{"formula": "C6H6S5", "sg": "P21/c, no. 14", "xc": "r²SCAN+rVV10", "electron DOS mass mde [m0]": 4.5, "conduction-band effective DOS at 300 K [per cm³]": 2.4e+20, "energy separation to the next conduction band [eV]": 0.00, "hole effective mass [m0]": 3.8, "valence band DOS mass [m0]": 4.7, "hole effective density of states (Nv) at 300 K [per cm³]": 2.6e+20}